r2SCAN+rVV10 run on bare Si(001)-2×1, band of the wag of PH2 bonded to Si (one mode per cell) at the reacting site after the step PH3(g) → PH2* + H* (at the two atoms of one dimer (bare Si and bare Ge)), cell covering 2.4 square nanometres (remark: the product may have lower forms) finished: ν̃_harm = 640 cm^-1, harmonic vibrational frequency upon H-to-D isotopic substitution = 497 cm^-1
DFT-PBEsol run on α-cristobalite SiO2(101) with a single-silanol density of 4.9 nm⁻², band of the Si-O stretch of OH bonded to Si (mixed with the bend of OH bonded to Si; motion of the slab's own bonds; 5 modes per cell) at the reacting site before the step O-H* + Hf(OMe)4 → O-Hf(OMe)3* + MeOH, cell covering 1.6 square nanometres (remark: such values missed their lab check in r2SCAN+rVV10) finished: harmonic band position averaged over modes with intensities as weights = 904 cm^-1